Simulation summary

crystal; space group; case; measured; theory; remark; result
orthorhombic zirconium germanate (ZrGeO4); Cmmm; -; -; PBE+U; -; lowest optical phonon at the zone centre (negative if imaginary) 132.8 cm⁻¹
trigonal NbZrGeO6; P3m1; -; -; MACE-MPA-0 (machine-learned potential); -; lowest optical phonon at the zone centre (negative if imaginary) -25.06 cm⁻¹
cubic strontium titanium oxide; -; at 12 GPa; "SrTiO3 (Pm-3m) at ambient pressure: electronic permittivity 6.2 (from n squared); SrTiO3 (cubic, Pm-3m) at ambient pressure: refractive index 2.38 (at 656.3 nm); SrTiO3 (phase not stated) at ambient pressure: size of the birefringence 0.001 (single crystal, 99% 18O-substituted, ferroelectric, approximate low-temperature maximum, zero field, rotating analyzer)"; GGA-PBE; -; "lowest optical phonon at the zone centre (negative if imaginary) 99.74 cm⁻¹; mean electronic relative permittivity 6.219; long-wavelength refractive index (mean over directions) 2.494; birefringence (extraordinary less ordinary index) 0.000"
zinc-blende aluminium phosphide; F-43m; +1% equibiaxial strain in (111); "unstrained AlP (cubic, F-43m): electronic permittivity 7.6; unstrained AlP (zincblende, F-43m): refractive index 3 (300 K)"; GGA-PBEsol; -; "lowest optical phonon at the zone centre (negative if imaginary) 425.1 cm⁻¹; mean electronic relative permittivity 8.356; long-wavelength refractive index (mean over directions) 2.891; birefringence (extraordinary less ordinary index) -0.017"
tetragonal LiAuO; I4/mmm; -; -; r2SCAN+D3(BJ)-ATM; -; lowest optical phonon at the zone centre (negative if imaginary) 52.93 cm⁻¹
CaCdAsBr; Pmm2; -; -; PET-OMAD-S (machine-learned potential); -; lowest optical phonon at the zone centre (negative if imaginary) 33.54 cm⁻¹
tetragonal EuAl4; I4/mmm; -; -; PET-OMat-S (machine-learned potential); -; lowest optical phonon at the zone centre (negative if imaginary) 86.04 cm⁻¹
orthorhombic In2GaAlP4; Pmm2; -; -; MACE-MPA-0 (machine-learned potential); -; lowest optical phonon at the zone centre (negative if imaginary) 71.68 cm⁻¹
WMoSe4; -; nanosheet, strained +4% along both in-plane axes; -; Stillinger-Weber (force field); -; lowest optical phonon at the zone centre (negative if imaginary) 119.4 cm⁻¹
CuO; P42/mmc; +1.5% shear strain between [110] and [001]; -; GGA-PBE; -; lowest optical phonon at the zone centre (negative if imaginary) 172.5 cm⁻¹
tetragonal CdHg3Te4; P-4m2; strained +4.5% in shear between [100] and [001]; -; WC; -; lowest optical phonon at the zone centre (negative if imaginary) 22.54 cm⁻¹
orthorhombic BaAl2SnO6; Imm2; -; -; rigid-ion Morse (force field); -; lowest optical phonon at the zone centre (negative if imaginary) -91.54 cm⁻¹
InAlPSb; P3m1; -; -; GGA-PBEsol; -; lowest optical phonon at the zone centre (negative if imaginary) 44.69 cm⁻¹
orthorhombic MnFeCo2Ni4; Pmm2; -; -; MEAM (force field); -; lowest optical phonon at the zone centre (negative if imaginary) 152.6 cm⁻¹
tetragonal Fe4Mn; I4/mmm; -; -; PET-OMat-S (machine-learned potential); -; lowest optical phonon at the zone centre (negative if imaginary) 166.3 cm⁻¹
Hf2SiC3; Cm; -; -; PET-OMat-S (machine-learned potential); -; lowest optical phonon at the zone centre (negative if imaginary) 127.3 cm⁻¹
trigonal lutetium scandate (LuScO3); P3m1; -; -; MACE-MPA-0 (machine-learned potential); -; lowest optical phonon at the zone centre (negative if imaginary) 139.9 cm⁻¹
hexagonal HfMoN2; P-6m2; +1% equibiaxial strain in (0001); -; PET-MAD-S 1.6 (machine-learned potential); -; lowest optical phonon at the zone centre (negative if imaginary) 121.0 cm⁻¹
MgZnO2; R3m; -; -; GGA-PBE; -; "lowest optical phonon at the zone centre (negative if imaginary) 120.5 cm⁻¹; mean electronic relative permittivity 3.829"
trigonal Zn2SbI; P3m1; -; -; DFT-LDA; -; lowest optical phonon at the zone centre (negative if imaginary) 32.77 cm⁻¹
orthorhombic Sr2PdO3; Immm; -; -; GGA-PBEsol; -; lowest optical phonon at the zone centre (negative if imaginary) -138.3 cm⁻¹
tetragonal WSiC2; I-42d; -; -; GGA-PBEsol; -; lowest optical phonon at the zone centre (negative if imaginary) -56.45 cm⁻¹
hcp iron; -; uniaxial [11-20] strain of +3%; -; GGA-PBE; doubtful; lowest optical phonon at the zone centre (negative if imaginary) 229.7 cm⁻¹
tetragonal Cs2AuBr4; I4/mmm; -; -; SevenNet-l3i5 (machine-learned potential); -; lowest optical phonon at the zone centre (negative if imaginary) 30.65 cm⁻¹